Simulation summary

Heusler Co2MnGa in Fm-3m, zinc on the cobalt site, on 1 of 16 sublattice sites by PBEsol+DMFT => largest lasting magnetic moment of any d shell in the paramagnetic regime 3.251 μB, largest unscreened (instantaneous) d-shell local moment 3.470 μB
hexagonal ZrNb3N4 (11-20) surface in P-6m2, 7.5 Å thin film by HSE06 hybrid DFT => WF 3.86 eV
trigonal Nb6InS8 in P3 by DFT (PBEsol) => density of states within about 0.4 eV of the Fermi energy 0.353 states/eV per atom, GH 65.52 GPa, Hill Young's modulus EH 163.9 GPa, C11 176.0 GPa, C12 56.60 GPa, C13 76.25 GPa
trigonal CsMnInCl6 (11-20) surface in P312, 13.1 Å thin film by PET-OMat-S (machine-learned potential) => surface energy per unit area 0.11 J/m²
monoclinic NiAuBi3 in P21/m by r2SCAN meta-GGA => lattice parameter a 7.761 Å, lattice parameter b 4.068 Å, cell parameter along the c axis 8.004 Å, ρ 11.72 g/cm3, average nearest-neighbor distance ⟨dNN⟩ 2.740 Å, angle between the a and c axes of the conventional cell 98.21 °
triclinic Sc5SbTe5 in P-1, neutral tellurium vacancy (site 3 of 3), periodic cell with 33 atoms by r2SCAN meta-GGA => density of states within about 0.4 eV of the Fermi energy 0.499 states/eV per atom
Mg2PbCu2In2 in C2/m by PET-OMat-S (machine-learned potential) => mean atomic volume 21.4 A^3/atom
orthorhombic CsMnO4 (001) surface, 4.0 Å thin film by DFT (PBEsol) => conduction band minimum below the vacuum level 4.98 eV
orthorhombic Ta6RhPt5 (001) surface in Immm, 11.8 Å thin film by SCAN+rVV10 => computed band-gap energy 0.00 eV
YSi3 in I4/mmm, Yb substituting for Y (site 1 of 2), 1 in 8 by r2SCAN meta-GGA => energy of substitution 0.00 eV
wurtz-stannite MgCu2SiS4, silver on the magnesium site, on 1 of 4 sublattice sites by DFT (PBEsol) => energy of substitution 2.68 eV
orthorhombic Cd5S3Te2 (100) surface in Imm2, 6.5 Å thin film by DFT (PBEsol) => conduction band minimum below the vacuum level 3.97 eV
Ta2Mo2Si2BC5 in P3m1, far pair by PET-MAD-S 1.6 (machine-learned potential) (remark: doubtful: the cells may differ in a second way, such as a distortion that only some of them made, so their differences needn't come from the stated change) => energy of the pair relative to the two isolated defects 0.016 eV
trigonal Li2BaSrSb2 (11-20) surface in P-3m1, 7.2 Å thin film by HISS (remark: doubtful: it includes the strain energy of another functional's geometry) => surface energy per unit area 0.68 J/m²
MnCo5 in P4/mmm by DFT-LDA (remark: doubtful) => net spin moment 0.79 μB/atom
trigonal HfW2O8 in P-3m1, free-standing 2D crystal, 1 layer thick by HISS => ionization potential 10.90 eV